{"formula": "wurtzite GaN with Lu on 33.3% of the cation sites", "case": "(0001) film at -3% biaxial strain, one quasi-random Ga32Lu16N48 cell", "xc": "PBEsol", "remark": "not checked against measurements", "lattice parameter a [angstrom]": 3.258, "cell parameter c [angstrom]": 5.430}
{"formula": "amorphous indium gallium oxide with an atomic In:Ga ratio of 1:1", "case": "Ga atom (bonded to 5 O at 1.88 to 2.07 Å), defect-free, quenched sample 1", "xc": "LAK on r2SCAN geometries", "remark": "such values missed their lab check; a learned potential made the glass", "⁷¹Ga NMR quadrupolar coupling parameter C_Q [MHz]": 16.2}
{"formula": "Al-doped GaAs (F-43m, 6.25% of Ga sites substituted, 1.4×10²¹ cm⁻³)", "case": "periodic array of neutral dopants, at the undoped r2SCAN lattice, no spin-orbit coupling", "xc": "TASK on r2SCAN geometries", "remark": "not checked against measurements", "number of free carriers per dopant atom in the host bands": 0.00}
{"formula": "fluorine-on-oxygen substitutional defect in amorphous indium-gallium-zinc oxide (In:Ga:Zn molar ratio of 1:3:2)", "case": "at an O site originally bonded to Ga at 1.84 Å, Zn at 1.89 Å, In at 2.16 Å", "xc": "r2SCAN", "remark": "a learned potential made the glass; not checked against measurements; one site in one model; may include the glass's own relaxation; the ion has left its site, so it's more like an interstitial near a neutral vacancy", "(+/−) level's depth below the conduction band minimum [eV]": -0.50}
{"formula": "polar orthorhombic (Pca2_1) Hf0.5Zr0.5O2, Gd on 12.5% of cation sites, Si on 6.25% of cation sites, compensating O vacancies on 3.12% of O sites", "case": "stress-free, one quasi-random Hf13Zr13Gd4Si2O62 cell", "xc": "r2SCAN+rVV10", "remark": "not checked against measurements; a more distorted form of the stress-free polar phase is lower", "lattice parameter a [angstrom]": 5.250, "lattice constant b [angstrom]": 5.086, "cell parameter c [angstrom]": 5.112}
{"formula": "TiSi2", "sg": "Fddd, #70", "case": "substrate-free layer, 1.85 nm thick, parallel to the (010) plane, with a the shortest axis and c the longest, 27 atomic layers, both faces Si-terminated and cut 0.72 Å above the next Ti layer, 300 K, current along [100], by projection on atomic spheres", "xc": "r2SCAN", "relative contribution of atomic layer 13 from the top (silicon) to the ballistic conductance [%]": 0.9, "relative contribution of atomic layer 14 from the top (titanium) to the ballistic conductance [%]": 8.0, "relative contribution of atomic layer 15 from the top (silicon) to the ballistic conductance [%]": 0.9, "relative contribution of atomic layer 16 from the top (silicon) to the ballistic conductance [%]": 0.9, "relative contribution of atomic layer 17 from the top (titanium) to the ballistic conductance [%]": 8.4, "relative contribution of atomic layer 18 from the top (silicon) to the ballistic conductance [%]": 0.8}
{"formula": "gas-phase dissociative ionization e⁻ + Bi(OtBu) → Bi + OtBu⁺ (rearranged) + 2 e⁻", "xc": "r2SCAN-D4//ωB97X-D3(BJ)", "remark": "not checked against measurements", "thermochemical onset at 0 K [eV]": 8.15}
{"formula": "β-Si3N4", "case": "point defect Sb_{Si}, charge 0, spin 1/2, about Cs symmetry, nucleus: N with 2 Si at 1.70 to 1.71 Å and 1 Sb at 1.99 Å, 1.99 Å from the atom with the most spin", "xc": "HSE06", "remark": "this charge is never the stable one", "p-orbital spin population in the atom's PAW sphere [electrons]": 0.045}
{"formula": "native cobalt oxide, modelled as wurtzite CoO(0001) with 5.7 bridging OH/nm²", "case": "reaction [C2H3O2]* + MoCl5 → Cl* + [C2H3O2]MoCl4* at a full inhibitor layer of acetic acid (bound by AcOH + OH* → C2H3O2* + H2O; 5.7 per nm²), 1.40 nm² cell, gas at 10 Pa", "xc": "transition-state theory on rev-vdW-DF2//r2SCAN+rVV10", "remark": "not checked against measurements; from a constrained structure, not a true saddle; its electronic state is in doubt; other bonds change too; this method nearly closes the oxide's gap; with estimated vibrations", "log10(k_rev/s⁻¹) at 400 °C": 8.4}
{"formula": "amorphous InGaZnO4 cooled from the melt at 3 K/ps", "case": "O atom (neighbours Ga at 1.82 Å (which has 4 O), Ga at 1.89 Å (4 O), In at 2.24 Å (6 O); 1.53 Å from the defect) at an O vacancy (charge +2; the missing O was bonded to 2 Ga and 1 Zn; nearest metals Ga at 1.9 Å, Ga at 2.0 Å, Zn at 2.7 Å, Zn at 2.8 Å and Zn at 3.2 Å), 1 eV broadening, energy scale calibrated to ZnO's measured peak", "xc": "r2SCAN with a full core hole", "remark": "not checked against measurements; a learned potential made the glass", "oxygen K-edge photoabsorption cross section at peak 1 of 2 [Mb]": 1.22, "σ_abs at O K-edge peak 2 of 2 [Mb]": 0.67}
{"formula": "reaction Ti(N(CH3)2)2CpN* → Ti(N(CH3)2)2(Cp)* + N* on N/Ti-terminated TiN(100)", "xc": "RPBE//rev-vdW-DF2", "remark": "a much lower path may exist; DFT didn't follow the whole path", "activation energy (Ea) relative to the adsorbed reactant state [eV]": 2.37}
{"formula": "H loss from cyclo[CH(SiH)CHCHCHCH]* to the surface, giving cyclo[CH(Si)CHCHCHCH]* + H*, on Ni/Si-terminated NiSi(111)", "xc": "RPBE//rev-vdW-DF2", "remark": "not checked against measurements", "surface reaction energy ΔE, each adsorbate in its own cell [eV]": -0.76}
{"formula": "a free-standing (101) film of 8 cation layers cut from polar orthorhombic (Pca21) Hf0.5Zr0.5O2", "case": "polar axis c, Hf and Zr in alternate planes, in-plane lattice relaxed, with areas as cut, with 1 × (OH⁻ added on the positive face and H⁺ added on the negative face) per 37 Å² cell", "xc": "r2SCAN+rVV10", "remark": "not checked against measurements", "average nearest-neighbour bond length in cation plane 7 starting from the polarisation's positive face [angstrom]": 2.123, "average nearest-neighbour bond length in cation plane 8 starting from the polarisation's positive face [angstrom]": 2.069}
{"formula": "extra Mo atom in phosphosilicate glass with one P to eight Si", "case": "charge +3, Fermi level at mid-gap, mean over cells' lowest sites", "xc": "PBEsol on r2SCAN geometries", "remark": "not checked against measurements; the glass is a bond-switching model", "dissolution energy relative to bulk Mo [eV]": 7.21, "solution energy relative to an isolated Mo atom [eV]": 0.09}
{"formula": "amorphous SiO2 with 4.1 OH per nm²", "case": "S atom (in a molecule with no bond to the surface; bonded to H and C; accepting 2 H bonds from O) of intact adsorbed BuSH, coverage 0.69 per nm²", "xc": "HSE06 ΔSCF on r2SCAN+rVV10 geometries", "remark": "its lab check passed, but had no case like this; one small patch, and a learned potential made the glass; the surface is metastable, as it has a lower form", "S 2p3/2 binding energy (referenced to the vacuum level of the adsorbate-free surface, calibrated to one measured line) [eV]": 169.59}
{"formula": "Ru(0001) (clean surface)", "case": "tetrakis(dimethylamido)hafnium adsorbed on a full inhibitor layer of N,N-dimethylaniline (bound by PhNMe2 → C8H10N* + ½ H2; 1.9 per nm²), less one molecule per cell,, 1.57 nm² cell", "xc": "r2SCAN+rVV10", "remark": "not checked against measurements", "energy of molecular adsorption, with negative values meaning bound [eV]": -2.49}
{"formula": "SiO2/Si0.75Ge0.25(110) strained to Si", "case": "Si atom (bonded to 4 O at 1.59 to 1.81 Å; 3.1 Å from the defect's centre; 5.0 Å into the amorphous SiO2 from the interface) at a Si dangling bond (backed by three O) (charge +1; 4.0 Å into the amorphous SiO2 from the interface) in a stack", "xc": "r2SCAN ΔSCF on HSE06 geometries", "remark": "atoms' shifts narrowly missed their lab check; one small model of the interface; atoms move off their sites; a final state kept from drawing electrons into an empty level; the frozen core made Si's shifts 12% too large in test molecules; includes this model's interface dipole", "ΔBE(Si 2p) vs. the interior average of defect-free Si0.75Ge0.25 [eV]": 5.52}
{"formula": "Mo_4/α-Al2O3(0001) (clean surface)", "case": "lowest heaped or upright form", "xc": "r2SCAN+rVV10", "shortest Mo-Mo distance in the cluster [angstrom]": 2.17, "minimum distance to surface O atoms [angstrom]": 2.07, "Σq_Bader over the cluster atoms [e]": 0.41, "Hirshfeld-partitioned net spin moment on the supported cluster [μ_B]": 0.6, "energy to detach the cluster from the support with its shape held frozen (positive if bound) [eV]": 6.16}
{"formula": "polar orthorhombic (Pca21) ZrO2 with Sc on 12.5% of the cation sites and Ta on 12.5% of the cation sites", "case": "stress-free, one quasi-random Zr24Sc4Ta4O64 cell, single domain, axis 1 the long one and 3 along the polarization as counted from fluorite", "xc": "HSE06", "remark": "not checked against measurements", "e33 [C/m²]": -1.51, "e31 [C/m²]": -2.56, "e32 [C/m²]": -1.89, "e15 [C/m²]": -0.45, "e24 [C/m²]": 0.59}
{"formula": "a free-standing (101) film of 2 cation layers cut from tetragonal (P42/nmc) ZrO2", "case": "indexed on a 3.6 × 3.6 × 5.2 Å cell, with 4 H2O taken up on each face per 45 Å² cell", "xc": "one-shot HSE06 on r2SCAN+rVV10 orbitals and geometries", "remark": "not checked against measurements; sensitive to the arrangement of H", "IE shift vs. bare film (from bulk Ev, avg. of both faces) [eV]": -1.60}
{"formula": "CHCHCHCHCC/Cu(111)", "xc": "RPBE//rev-vdW-DF2", "remark": "the same calculation in rev-vdW-DF2 missed its lab check", "E_form using CH4 gas and H2 gas as references [eV]": 10.84}
{"formula": "RhCl(CO)2* → Rh(CO)2* + Cl* on Rh(111) precovered with 6.0 O/nm²", "case": "1.01 nm² cell", "xc": "RPBE//rev-vdW-DF2", "remark": "the barrier may be too high, as the path starts above the reactants' lowest state; the layer rearranges into a higher form than its reference, and a lower one may exist", "activation energy (Ea) relative to the adsorbed reactant state [eV]": 0.77, "transition-state energy referenced to the vapor-phase reactant [eV]": -0.26, "ΔΔE_TS (covered − clean, each vs. gas phase) [eV]": 1.47}
{"formula": "F-terminated Si(110) (one F per surface Si atom)", "case": "etch step (*Si)(*SiF)2SiF + H2O(g) → (*Si)(*SiF)SiF(OH) + *SiHF (H2O breaking the Si-Si chain bond), 1.25 nm² cell", "xc": "transition-state theory on HSE06-D3(BJ)//r2SCAN+rVV10", "remark": "r2SCAN+rVV10 missed its lab check on barriers", "log₁₀ of the barrier-crossing rate (s⁻¹ per free site) from the gas phase at 25 °C and 1 Torr": -42.3, "log₁₀ of the barrier-crossing rate (s⁻¹ per free site) from the gas phase at 250 °C and 1 Torr": -23.0, "log₁₀ of the barrier-crossing rate (s⁻¹ per free site) from the gas phase at 600 °C and 1 Torr": -12.6, "log10 of the forward rate constant (s⁻¹) at 25 °C, starting from the adsorbed reactant": -37.1, "log10 of the forward rate constant (s⁻¹) at 250 °C, starting from the adsorbed reactant": -16.1, "log10 of the forward rate constant (s⁻¹) at 600 °C, starting from the adsorbed reactant": -4.9}
{"formula": "rutile TiO2", "sg": "P42/mnm", "case": "interstitial Cr, in the growth that favours it most, with chemical potentials relative to the elements of -0.58 eV for Cr", "xc": "r2SCAN with HSE06 band edges", "remark": "a lower state may be missing; an unsure finite-size correction; not checked against measurements", "E_f(q = +6, EF = E_VBM) [eV]": -11.29}